First-principles data

Calculations on Se on O's site in monoclinic HfO2 (P21/c) (in its lowest form at each charge) with r2SCAN meta-GGA (remark: the supercell may bias an open shell's anisotropy; not checked against measurements) yield an algebraically smallest eigenvalue of Pij, the elastic dipole tensor, in the -1 charge state with EF at the valence-band edge (positive if the crystal expands) of 3.7 eV, an intermediate principal value of the force dipole tensor (elastic dipole, positive for dilation of the crystal) in the -1 charge state, EF at the valence band top of 14.2 eV and a largest eigenvalue of the defect force-dipole tensor at charge -1, with the Fermi level at the valence band edge (positive when the defect expands the lattice) of 27.9 eV.